- TlBS3 [P21/c]: DFT (r2SCAN) mean phonon frequency ⟨ω⟩ for Tl atoms 34 cm⁻¹, mean phonon frequency ⟨ω⟩ for B atoms 610 cm⁻¹, mean phonon frequency ⟨ω⟩ for S atoms 267 cm⁻¹